{"compound": "the gas-phase ion-pair formation e⁻ + HfEtCl → HfEt⁺ (rearranged) + Cl⁻ + e⁻", "method": "CCSD(T)//ωB97X-D3(BJ)", "remark": "not checked against measurements; the spin-orbit correction may lower a closed shell slightly too much", "thermochemical threshold energy at 0 K [eV]": 8.16}
{"compound": "the gas-phase dissociative electron attachment e⁻ + FeF(CO)2 → FeF(CO)⁻ + CO", "method": "ωB97M-V//ωB97X-D3(BJ)", "remark": "not checked against measurements; a ground state's spin is unsure; spin-contaminated", "thermochemical threshold energy at 0 K [eV]": -0.52}
{"compound": "dissociative electron attachment to gas-phase CoCl2(NH2) forming NH2⁻ and CoCl2", "method": "CCSD(T)//ωB97X-D3(BJ)", "remark": "not checked against measurements", "thermochemical threshold energy at 0 K [eV]": 0.71}
{"compound": "gas-phase dissociative ionization e⁻ + SiMe3F → SiMe2F⁺ + CH3 + 2 e⁻", "method": "r²SCAN-D4//ωB97X-D3(BJ)", "remark": "not checked against measurements", "thermochemical threshold energy at 0 K [eV]": 10.58}
{"compound": "gas-phase dissociative ionization e⁻ + Zr(NMe2)2(OH) → Zr(NMe2)2⁺ + OH + 2 e⁻", "method": "B2GP-PLYP-D3(BJ)//ωB97X-D3(BJ)", "remark": "not checked against measurements", "thermochemical threshold energy at 0 K [eV]": 11.01}
{"compound": "the gas-phase dissociative ionization e⁻ + SiCl2(PH3) → SiCl(PH3)⁺ + Cl + 2 e⁻", "method": "CCSD(T)//ωB97X-D3(BJ)", "remark": "not checked against measurements", "thermochemical threshold energy at 0 K [eV]": 10.69}
{"compound": "the gas-phase dissociative electron attachment e⁻ + AlH2(OEt) → AlH2⁻ + OEt", "method": "r²SCAN-D4//ωB97X-D3(BJ)", "remark": "not checked against measurements; a structure keeps a stray imaginary mode", "thermochemical threshold energy at 0 K [eV]": 3.70}
{"compound": "the gas-phase dissociative ionization e⁻ + RuBr2(CO)4 → RuBr2(CO)3 + CO⁺ + 2 e⁻", "method": "PBE0-D3(BJ)//ωB97X-D3(BJ)", "remark": "not checked against measurements", "thermochemical threshold energy at 0 K [eV]": 15.25}
{"compound": "PtF3 + F⁺ + 2e⁻ channel in the electron ionization of gas-phase PtF4", "method": "ωB97M-V//ωB97X-D3(BJ)", "remark": "not checked against measurements", "thermochemical threshold energy at 0 K [eV]": 20.30}
{"compound": "gas-phase dissociative ionization e⁻ + PdMe2 → PdMe⁺ + CH3 + 2 e⁻", "method": "CCSD(T)//ωB97X-D3(BJ)", "remark": "not checked against measurements", "thermochemical threshold energy at 0 K [eV]": 10.14}
{"compound": "gas-phase dissociative ionization e⁻ + Hthd → (CH3)2CC(OH)CHC(O)C(CH3)3⁺ (rearranged) + CH3 + 2 e⁻", "system": "parent molecule: 2,2,6,6-tetramethyl-3,5-heptanedione (enol)", "method": "r²SCAN-D4//ωB97X-D3(BJ)", "thermochemical threshold energy at 0 K [eV]": 8.62}
{"compound": "the gas-phase dissociative ionization e⁻ + SnCl4(PH3) → SnCl3(PH3) + Cl⁺ + 2 e⁻", "method": "PBE0-D3(BJ)//ωB97X-D3(BJ)", "remark": "not checked against measurements", "thermochemical threshold energy at 0 K [eV]": 16.34}
{"compound": "gas-phase ion-pair formation e⁻ + ZnCl(OEt) → Zn(OEt)⁺ + Cl⁻ + e⁻", "method": "B2GP-PLYP-D3(BJ)//ωB97X-D3(BJ)", "remark": "not checked against measurements", "thermochemical threshold energy at 0 K [eV]": 9.08}
{"compound": "reaction ZnClBr(g) + e⁻ → ZnBr⁺(g) + Cl(g) + 2e⁻", "method": "CCSD(T)//ωB97X-D3(BJ)", "remark": "not checked against measurements", "thermochemical threshold energy at 0 K [eV]": 13.08}
{"compound": "gas-phase dissociative ionization e⁻ + AlCl2(NMe2) → AlCl(NMe2)⁺ + Cl + 2 e⁻", "method": "CCSD(T)//ωB97X-D3(BJ)", "remark": "not checked against measurements", "thermochemical threshold energy at 0 K [eV]": 12.21}
{"compound": "gas-phase dissociative ionization e⁻ + Ti(NHMe)4 → Ti(NHMe)3 + NHMe⁺ (rearranged) + 2 e⁻", "method": "PBE0-D3(BJ)//ωB97X-D3(BJ)", "remark": "not checked against measurements", "thermochemical threshold energy at 0 K [eV]": 9.45}
{"compound": "the gas-phase dissociative ionization e⁻ + SiH3(NsBu2) → SiH3 + NsBu2⁺ (rearranged) + 2 e⁻", "method": "r²SCAN-D4//ωB97X-D3(BJ)", "remark": "not checked against measurements", "thermochemical threshold energy at 0 K [eV]": 7.96}
{"compound": "Cl⁻ formation from gaseous Hf(CF3)Cl3 by electron-induced ion-pair dissociation, leaving a rearranged Hf(CF3)Cl2⁺ fragment", "method": "ωB97M-V//ωB97X-D3(BJ)", "remark": "not checked against measurements", "thermochemical threshold energy at 0 K [eV]": 7.42}
{"compound": "gas-phase dissociative electron attachment e⁻ + RuCpH → RuH⁻ + Cp", "method": "B2GP-PLYP-D3(BJ)//ωB97X-D3(BJ)", "remark": "not checked against measurements", "thermochemical threshold energy at 0 K [eV]": 3.56}
{"compound": "ion-pair production in the gas phase (e + CdI2 → CdI⁺ + I⁻ + e)", "method": "PBE0-D3(BJ)//ωB97X-D3(BJ)", "remark": "not checked against measurements", "thermochemical threshold energy at 0 K [eV]": 8.03}
{"compound": "gas-phase dissociative electron attachment e⁻ + MoCpF2 → MoCpF + F⁻", "method": "r²SCAN-D4//ωB97X-D3(BJ)", "remark": "not checked against measurements; a ground state's spin is unsure", "thermochemical threshold energy at 0 K [eV]": 1.66}
{"compound": "gas-phase dissociative ionization e⁻ + SnMe3(OiPr) → SnMe3 + OiPr⁺ (rearranged) + 2 e⁻", "method": "ωB97M-V//ωB97X-D3(BJ)", "remark": "not checked against measurements", "thermochemical threshold energy at 0 K [eV]": 9.13}
{"compound": "the gas-phase dissociative electron attachment e⁻ + Ta(NH2)5 → Ta(NH2)4 + NH2⁻", "method": "ωB97M-V//ωB97X-D3(BJ)", "remark": "not checked against measurements", "thermochemical threshold energy at 0 K [eV]": 2.87}
{"compound": "dissociative attachment process e + SiF3Br → F + SiF2Br⁻ in the gas phase", "method": "ωB97M-V//ωB97X-D3(BJ)", "remark": "not checked against measurements", "thermochemical threshold energy at 0 K [eV]": 3.95}
{"compound": "the gas-phase dissociative electron attachment e⁻ + SnF4(NHMe2) → SnF3(NHMe2)⁻ (as loosely held pieces) + F", "method": "ωB97M-V//ωB97X-D3(BJ)", "remark": "not checked against measurements", "thermochemical threshold energy at 0 K [eV]": 1.41}
{"compound": "reaction Ir(SiH3)(CO)3(g) + e⁻ → Ir(SiH3)(CO)2⁻(g) + CO⁺(g) + e⁻", "method": "ωB97M-V//ωB97X-D3(BJ)", "remark": "not checked against measurements", "thermochemical threshold energy at 0 K [eV]": 14.12}
{"compound": "dissociative attachment process e + ZnFBr → Br + ZnF⁻ in the gas phase", "method": "ωB97M-V//ωB97X-D3(BJ)", "remark": "not checked against measurements", "thermochemical threshold energy at 0 K [eV]": 1.82}
{"compound": "gas-phase dissociative ionization e⁻ + BCl(OMe) → BCl⁺ + OCH3 + 2 e⁻", "method": "CCSD(T)//ωB97X-D3(BJ)", "remark": "not checked against measurements", "thermochemical threshold energy at 0 K [eV]": 14.02}
{"compound": "TiF(NH3) + F⁺ + 2e⁻ channel in the electron ionization of gas-phase TiF2(NH3)", "method": "r²SCAN-D4//ωB97X-D3(BJ)", "remark": "not checked against measurements; a ground state's spin is unsure", "thermochemical threshold energy at 0 K [eV]": 24.14}
{"compound": "gas-phase ion-pair formation e⁻ + GaMePh → GaPh⁺ + CH3⁻ + e⁻", "method": "PBE0-D3(BJ)//ωB97X-D3(BJ)", "remark": "not checked against measurements", "thermochemical threshold energy at 0 K [eV]": 9.02}
{"compound": "gas-phase dissociative electron attachment e⁻ + AcOtBu → (CH3)3COCO⁻ + CH3", "system": "parent molecule: tert-butyl acetate", "method": "B2GP-PLYP-D3(BJ)//ωB97X-D3(BJ)", "remark": "not checked against measurements", "thermochemical threshold energy at 0 K [eV]": 2.60}
{"compound": "the gas-phase dissociative ionization e⁻ + HfCl4(thf) → HfCl3(thf) + Cl⁺ + 2 e⁻", "system": "thf: tetrahydrofuran", "method": "B2GP-PLYP-D3(BJ)//ωB97X-D3(BJ)", "remark": "not checked against measurements", "thermochemical threshold energy at 0 K [eV]": 18.12}